InGaZnO4 in the amorphous state, O atom (bonded to 1 In, 1 Ga and 1 Zn; 2.93 Å from the defect) at an O vacancy holding one H (charge +1; as H on metal; the missing O was bonded to 1 In, 1 Ga and 1 Zn; nearest metals Zn at 1.9 Å, Ga at 2.0 Å, In at 2.2 Å, Ga at 2.6 Å and Ga at 2.9 Å) / r²SCAN (remark: such values missed their lab check; a learned potential made the glass; the sign means little, as η is near 1) / quadrupole coupling C_Q of ¹⁷O 5.26 MHz / field-gradient asymmetry η 0.97